Simulation summary

crystal  space group  system  theory  result
TlNiGaF6  No. 149  -  DFT-HSE06  lattice constant a 5.262 Å; lattice constant c 6.181 Å
Mo3Se4  R-3  Te substituting for Se (3-fold site), 1 in 16  DFT-r2SCAN  lattice constant a 9.828 Å; lattice constant c 11.28 Å; mean distance from the doped site to its 3 nearest neighbours 2.739 Å; change in volume per atom 0.576 %